{"compound": "alpha-quartz SiO2", "space_group": "P3221", "method": "optB86b-vdW", "remark": "doubtful: it includes the strain energy of another functional's geometry", "E_form [eV/atom]": -2.94, "lab value": "formation enthalpy -910.9 kJ/mol (low quartz (α-quartz), 298 K)"}
{"compound": "Sc2MnCuAl4", "space_group": "Amm2", "method": "DFT (r2SCAN)", "remark": "doubtful: it includes the strain energy of another functional's geometry", "E_form [eV/atom]": -0.42}
{"compound": "NaAg2GaCl6", "space_group": "R3", "method": "DFT (LDA)", "remark": "doubtful: it includes the strain energy of another functional's geometry", "E_form [eV/atom]": -1.15}
{"compound": "Mg3Y2Co2", "space_group": "Cmmm", "method": "PET-OMat-S (machine-learned potential)", "E_form [eV/atom]": -0.15}
{"compound": "TaNbSe", "space_group": "Imma", "method": "PET-MAD-S 1.6 (machine-learned potential)", "remark": "doubtful: it includes the strain energy of another functional's geometry", "E_form [eV/atom]": -0.57}
{"compound": "BaSrCo4O8", "space_group": "P-31m", "method": "DFT (PBEsol)", "remark": "not the ground state; doubtful", "E_form [eV/atom]": -1.51}
{"compound": "YMn2Co2", "space_group": "I4/mmm", "method": "TM", "remark": "not the ground state; doubtful: it includes the strain energy of another functional's geometry", "E_form [eV/atom]": 0.08}
{"compound": "Hf4V5", "space_group": "I4/mmm", "method": "r²SCAN-L", "remark": "doubtful: it includes the strain energy of another functional's geometry", "E_form [eV/atom]": 0.11}